ScInYGaN4 (P2/m, monoclinic) (uniaxial strain ∥ [100]: +0.8%) was studied in LDA (VWN), where its calculated E_g^dir equals 0.252 eV.